DFT results

crystal & symmetry & case & method & remark & result \\
\hline
Mg2CrMoN4 & P-3m1 & 2 + 2 superlattice & PET-OMat-S (machine-learned potential) & - & bulk elastic modulus 231 GPa \\
Ru2NiAl & Fm-3m & - & TM & doubtful: it includes the strain energy of another functional's geometry & formation enthalpy -0.18 eV/atom \\
Ba2MoWO8 & I-4 & 1 + 1 superlattice & rSCAN & doubtful & directional harmonic mean hole mass ⟨1/m_h*⟩⁻¹ 3.138 m_e \\
trigonal barium disilicide & - & - & MS2 & - & DOS near E_F (about ±0.4 eV) 0.283 states/eV per atom \\
B2 MgLi & - & - & r²SCAN & - & formation enthalpy -0.06 eV/atom \\
MoWRhCo & Pmmm & 2 + 2 superlattice & r²SCAN & - & volume per atom 13.7 Å^3/atom \\
RhCu3 & I4/mmm & - & PBEsol+DMFT & - & maximum PM-phase persistent d-shell moment 0.136 μ_B; instantaneous d-shell moment (maximum over sites) 1.111 μ_B; quasiparticle mass enhancement 1.149 \\
ZnCd5Se2Te4 & P3m1 & - & GGA-PBEsol & - & formation enthalpy -0.42 eV/atom \\
ZrSnO4 & P-421m & 2 + 2 superlattice & r2SCAN0 & - & calculated energy band gap 5.71 eV \\
ordered TiTa0.5Nb0.5 & P21/m & 2 + 2 superlattice & MACE-MPA-0 (machine-learned potential) & doubtful: it relaxed to a cell whose proportions differ from the given one's by over 8% & VRH shear modulus G 25.65 GPa; E_VRH 72.31 GPa; Poisson's ratio ν_H in the Hill approximation 0.409; v_L (polycrystal) 4.393 km/s; transverse acoustic velocity v_T in polycrystalline form 1.722 km/s; elastic-constant Debye temperature T_D 222.8 K \\
ordered Sc0.5In0.5N & Cmmm & 1 + 1 superlattice & HSE & - & volume per atom 15.6 Å^3/atom \\
TaPdPtNi & P4/mmm & 2 + 2 superlattice & GGA-PBEsol & - & DOS near E_F (about ±0.4 eV) 0.469 states/eV per atom \\
cubic Laves phase GdAl2 & - & - & r²SCAN & - & volume per atom 20.4 Å^3/atom \\
WPtAl & P4/nmm & - & r²SCAN & - & formation enthalpy -0.34 eV/atom \\
PbCu2O3 & Pmmn & - & PBEsol+DMFT & - & maximum PM-phase persistent d-shell moment 0.794 μ_B; instantaneous d-shell moment (maximum over sites) 0.923 μ_B \\
Zr2Pd4ZnGa & P-3m1 & 1 + 1 superlattice & PET-OMAD-S (machine-learned potential) & - & VRH shear modulus G 44.53 GPa; E_VRH 121.3 GPa; highest phonon frequency at q = 0 for the cell used in the calculation 220.5 1/cm; Poisson's ratio ν_H in the Hill approximation 0.362; v_L (polycrystal) 4.711 km/s; transverse acoustic velocity v_T in polycrystalline form 2.193 km/s \\
TaMoRu2Si2 & Pmm2 & 2 + 2 superlattice & r²SCAN & - & average distance from Ta to its 14 nearest neighbors 2.817 Å \\
Zr2NbVC2N2 & P2/m & 2 + 2 superlattice & HSE & - & formation enthalpy -1.04 eV/atom \\
Ba2ZnHgO4 & P21/m & 2 + 2 superlattice & GGA-PBEsol & - & strong optical absorption onset E_onset at 10 μm⁻¹ 3.231 eV; reflectance R at λ = 589 nm 12.68 %; n(589 nm) 2.106; extinction coefficient κ (λ = 589 nm) 0.000; n(193 nm) 1.726; extinction coefficient κ (λ = 193 nm) 1.226 \\
KAuAl2O4 & P-6m2 & 1 + 1 superlattice & MACE-MPA-0 (machine-learned potential) & - & highest phonon frequency at q = 0 for the cell used in the calculation 641.2 1/cm \\
Cu3Sn & I4/mmm & - & GGA-PBEsol & - & DOS near E_F (about ±0.4 eV) 0.255 states/eV per atom \\
Mg2Zn2SSe3 & Cm & - & GGA-PBEsol & - & conduction-band effective mass 0.14 m_e \\
TiNbFe3Pt3 & Pmmm & 2 + 2 superlattice & MACE-MPA-0 (machine-learned potential) & - & volume per atom 14.2 Å^3/atom \\
Ca2MgH6 & P-3m1 & - & r²SCAN & - & conduction-band effective mass 0.49 m_e \\